Simulation summary

crystal & space group & system & functional & remark & result & measured \\
\hline
orthorhombic Sn3Si3N8 & Imm2 & - & r²SCAN & - & directionally averaged hole effective mass (harmonic mean) 0.734 m0; G_H 118.7 GPa; Hill Young's modulus E_H 304.5 GPa; ν_VRH 0.283; empirical Vickers hardness estimate 17.92 GPa; aggregate compressional wave velocity V_P 7.999 km s⁻¹ & - \\
orthorhombic MgZnSe2 & Pmn21 & - & DFT-LDA & - & directionally averaged hole effective mass (harmonic mean) 0.329 m0 & - \\
monoclinic CsCuCdSeS & C2/m & - & r2SCAN+rVV10 & - & directionally averaged hole effective mass (harmonic mean) 1.334 m0 & - \\
Al2SiS & I-42d & - & WC & - & directionally averaged hole effective mass (harmonic mean) 0.586 m0 & - \\
monoclinic GaIn4BP6 & Cm & - & GGA-PBEsol & doubtful: the gap is so narrow that the bands may be inverted & directionally averaged hole effective mass (harmonic mean) 0.177 m0 & - \\
LaY2Sc3O9 & Cm & - & r²SCAN & doubtful & directionally averaged hole effective mass (harmonic mean) 5.458 m0 & - \\
γ-CsPbI3 & Pnma & - & r²SCAN & - & directionally averaged hole effective mass (harmonic mean) 1.000 m0 & - \\
orthorhombic Na4TlI5 & Immm & - & r²SCAN & - & directionally averaged hole effective mass (harmonic mean) 0.674 m0 & - \\
bulk Janus 2H-MoSSe & - & two-dimensional structure, 2 monolayers & rev-vdW-DF2 & - & directionally averaged hole effective mass (harmonic mean) 1.366 m0 & - \\
monoclinic WMoSSe3 & Pm & - & rev-vdW-DF2 & - & directionally averaged hole effective mass (harmonic mean) 0.928 m0 & - \\
Al4ZrSiO10 & Amm2 & - & mBJ & doubtful & directionally averaged hole effective mass (harmonic mean) 1.512 m0 & - \\
monoclinic Ga5N3As2 & C2 & - & HSE & doubtful & directionally averaged hole effective mass (harmonic mean) 0.305 m0 & - \\
monoclinic Ba2Ag2S2Se & C2/m & - & rMS-RPBEl & doubtful & directionally averaged hole effective mass (harmonic mean) 0.627 m0 & - \\
MgZn3SeTe3 & Pmm2 & - & HSEsol & doubtful & directionally averaged hole effective mass (harmonic mean) 0.405 m0 & - \\
Pb2Sn4Zn2SeS7 & P1 & - & r²SCAN & - & directionally averaged hole effective mass (harmonic mean) 0.376 m0 & - \\
ZnSiP2 & C2 & - & PBEsol+D3(BJ) & - & directionally averaged hole effective mass (harmonic mean) 0.267 m0 & ZnSiP2 (I-42d): hole mass 0.4 m_e (300 K, Hall effect) \\